Simulation summary

1. Cr2MoAu12 [I4/m, #87]: r2SCAN crystal density 16.52 g/cc, mean NN distance 2.856 Å, unit-cell edge length a 6.507 Å, lattice parameter c 12.17 Å, mean bond length at the Cr site for 12-fold coordination 2.889 Å, mean bond length at the Mo site for 12-fold coordination 2.884 Å
2. In6AlGaAs2Sb6 [Cm]: PBEsol crystal density 5.474 g/cc, mean NN distance 2.691 Å, unit-cell edge length a 29.33 Å, b-axis length 4.474 Å, lattice parameter c 7.732 Å, angle between the a and c axes of the conventional cell 94.96 °
3. In3AlGaP2As3 [Pm]: HSE06 crystal density 4.809 g/cc, mean NN distance 2.501 Å, unit-cell edge length a 7.165 Å, b-axis length 4.137 Å, lattice parameter c 17.13 Å, angle between the a and c axes of the conventional cell 98.02 °
4. HfSe5 [Cmcm, #63]: r²SCAN+D3(BJ) crystal density 6.114 g/cc, mean NN distance 2.538 Å, unit-cell edge length a 3.681 Å, b-axis length 13.73 Å, lattice parameter c 12.33 Å, mean bond length at the Hf site for 8-fold coordination 2.721 Å
5. Fe13In3 [Amm2, #38]: r2SCAN crystal density 8.240 g/cc, mean NN distance 2.480 Å, unit-cell edge length a 8.439 Å, b-axis length 5.862 Å, lattice parameter c 8.722 Å, mean bond length at the In site for 14-fold coordination 2.809 Å
6. Ag2RhI6 [R-3, #148]: r²SCAN+D3(BJ) crystal density 6.242 g/cc, mean NN distance 2.746 Å, unit-cell edge length a 7.204 Å, lattice parameter c 19.18 Å, mean bond length at the Ag site for 6-fold coordination 2.975 Å
7. ordered FeSi0.75Ge1.25 [C2, #5]: r2SCAN crystal density 5.912 g/cc, mean NN distance 2.261 Å, unit-cell edge length a 9.901 Å, b-axis length 8.124 Å, lattice parameter c 5.755 Å, angle between the a and c axes of the conventional cell 125.5 °
8. Zr8Cr3Pt [C222, #21]: PBEsol crystal density 7.857 g/cc, mean NN distance 2.730 Å, unit-cell edge length a 5.429 Å, b-axis length 9.158 Å, lattice parameter c 9.188 Å, mean bond length at the Cr site for 10-fold coordination 2.751 Å